Calculated properties

When SnSi₅Ge₂C₄ [No. 6] is calculated with PET-MAD-S 1.6 (machine-learned potential), the transverse speed of sound in a polycrystal is 4.061 km/s and the elastic Debye temperature is 543.7 K.
When Be₂SiGeAs₄ [No. 82] is calculated with r2SCAN, the transverse speed of sound in a polycrystal is 3.683 km/s and the elastic Debye temperature is 450.3 K.
When W₃ZrGeSi₄ [No. 8] is calculated with MACE-MPA-0 (machine-learned potential), the transverse speed of sound in a polycrystal is 2.919 km/s and the elastic Debye temperature is 393.7 K.
We ran PBEsol on Ga3AsP2O12 [C2] and found that its transverse speed of sound in a polycrystal is 2.566 km/s and its elastic Debye temperature is 357.3 K.
When BaMoAsPO₈ [No. 8] is calculated with SevenNet-l3i5 (machine-learned potential), the transverse speed of sound in a polycrystal is 2.547 km/s and the elastic Debye temperature is 338.9 K.
We ran GFN1-xTB (tight binding) on InGa5Al2P8 [I-4] and found that its transverse speed of sound in a polycrystal is 3.203 km/s and its elastic Debye temperature is 376.5 K.
We ran PET-OMat-S (machine-learned potential) on CoRuNi₃Si₁₀ [No. 44] and found that its transverse speed of sound in a polycrystal is 2.997 km/s and its elastic Debye temperature is 421.8 K.
We ran SevenNet-l3i5 (machine-learned potential) on In₅Al₃P₃Sb₅ [No. 6] and found that its transverse speed of sound in a polycrystal is 2.069 km/s and its elastic Debye temperature is 221.6 K.
We ran Stillinger-Weber (force field) on Cd₃ZnSeSTe₂ [No. 8] and found that its transverse speed of sound in a polycrystal is 2.165 km/s and its elastic Debye temperature is 235.3 K.
When HfZrTi₂NbN₅ [No. 44] is calculated with MACE-MPA-0 (machine-learned potential), the transverse speed of sound in a polycrystal is 3.854 km/s and the elastic Debye temperature is 577.9 K.
We ran PET-MAD-S 1.6 (machine-learned potential) on MoW₂Al [No. 44] and found that its transverse speed of sound in a polycrystal is 2.854 km/s and its elastic Debye temperature is 379.2 K.
We ran PBE on SnGeSTe [Cm] and found that its transverse speed of sound in a polycrystal is 1.907 km/s and its elastic Debye temperature is 209.3 K.
We ran PET-MAD-S 1.6 (machine-learned potential) on ordered Sr₀.₇₅Ca₀.₂₅Mg₂ [No. 156] and found that its transverse speed of sound in a polycrystal is 2.765 km/s and its elastic Debye temperature is 289.3 K.
When ordered Si₀.₁₂₅Ge₀.₈₇₅ [No. 215] is calculated with MACE-MPA-0 (machine-learned potential), the transverse speed of sound in a polycrystal is 2.981 km/s and the elastic Debye temperature is 347.3 K.
When Mg4Ir10CoNiB4 [P4/m] is calculated with PET-OMat-S (machine-learned potential), the transverse speed of sound in a polycrystal is 2.571 km/s and the elastic Debye temperature is 365.2 K.
When ordered In₀.₂₅Ga₀.₇₅N [No. 215] is calculated with GFN1-xTB (tight binding), the transverse speed of sound in a polycrystal is 2.809 km/s and the elastic Debye temperature is 388.9 K.
When NiPtCo₂Al₈ [No. 89] is calculated with MACE-MPA-0 (machine-learned potential), the transverse speed of sound in a polycrystal is 3.009 km/s and the elastic Debye temperature is 410.7 K.
We ran SevenNet-0 (machine-learned potential) on TiNb₂C₃ [No. 71] and found that its transverse speed of sound in a polycrystal is 4.405 km/s and its elastic Debye temperature is 658.1 K.
We ran PET-OMat-S (machine-learned potential) on CoNiAlIn [No. 139] and found that its transverse speed of sound in a polycrystal is 2.232 km/s and its elastic Debye temperature is 312.9 K.
We ran PBE on HfZrTiGeO₈ [No. 82] and found that its transverse speed of sound in a polycrystal is 2.843 km/s and its elastic Debye temperature is 432.0 K.
We ran EAM (force field) on Fe₄Cu₂PtNi [No. 38] and found that its transverse speed of sound in a polycrystal is 1.968 km/s and its elastic Debye temperature is 290.8 K.
When YScAl₄N₆ [No. 6] is calculated with PET-MAD-S 1.6 (machine-learned potential), the transverse speed of sound in a polycrystal is 4.730 km/s and the elastic Debye temperature is 711.5 K.
When ordered CdTe₀.₇₅Se₀.₂₅ [No. 215] is calculated with optB88-vdW, the transverse speed of sound in a polycrystal is 1.525 km/s and the elastic Debye temperature is 156.4 K.
When ordered CaSi₁.₂₅Ge₀.₇₅ [No. 160] is calculated with PET-OMat-S (machine-learned potential), the transverse speed of sound in a polycrystal is 3.675 km/s and the elastic Debye temperature is 422.8 K.